First-principles data

[HSE06] rutile SnO2 (space group P4_2/mnm), fluorine–aluminum defect pair (FO–AlSn), charge +1, spin 1/2, about Cs symmetry, nucleus: Al with 5 O at 1.85 to 2.04 Å, part of the defect, 2.04 Å from the atom with the most spin (remark: the isotropic part lacks core polarization): isotropic hyperfine parameter a for ²⁷Al = -16.8 MHz, b(²⁷Al) = (A∥ − A_iso)/2 = 0.98 MHz
[r2SCAN+rVV10] Al0.75Sc0.25N:Ca,Hf (4.17 and 4.17 cat%, respectively), layered hexagonal structure with the layers fixed flat, fully relaxed Al32Sc12Hf2Ca2N48 supercell, one special quasi-random structure: V per cation = 22.11 Å³, c/a ratio = 1.251
[r2SCAN] Zn4SeS3 (space group P-43m), iron interstitial (Fe_i), alloy with ordered site occupancies: r_min(Fe–S), charge state q = +3 = 2.28 angstrom, r_min(Fe–S), charge state q = +2 = 2.33 angstrom, r_min(Fe–S), charge state q = +1 = 2.35 angstrom, r_min(Fe–S), charge state q = 0 = 2.30 angstrom
[rev-vdW-DF2] silicon (001) (clean, 2x1 reconstruction), band of the Sn-B stretch of BH2 bonded to Si and Sn (one mode per cell) at the reacting site after the step BH3(g) → BH2* + H* (at the two atoms of one dimer (bare Si and bare Sn)), 2.4 nm² surface cell (remark: the product may have lower forms): average length of the stretching bonds = 2.223 angstrom